Computed values

At the PET-MAD-S 1.6 (machine-learned potential) level, BeZn3Se4 in P-43m, No. 215 (+3% [001] uniaxial strain, lateral dimensions fixed) shows a strain energy E_s of 5.634 meV per atom and a uniaxial stress σ (positive in tension) of 2.758 GPa. According to rev-vdW-DF2, HfTe5 in Cmcm (-1.5% uniaxial strain along [100]) has a strain energy E_s of 1.249 meV per atom and a uniaxial stress σ (positive in tension) of -0.896 GPa. At the MACE-MPA-0 (machine-learned potential) level, CdSiP2 in I-42d, No. 122 (-0.75% (001) biaxial strain) shows a strain energy E_s of 0.759 meV per atom and a direction-averaged in-plane stress σ_ip (positive for tension) of -0.745 GPa. According to DFT (PBEsol), HfZr2TiO8 in C222, No. 21 ((010)-plane biaxial strain: +3%, cell clamped out of plane) has a strain energy E_s of 30.81 meV per atom and a direction-averaged in-plane stress σ_ip (positive for tension) of 11.78 GPa.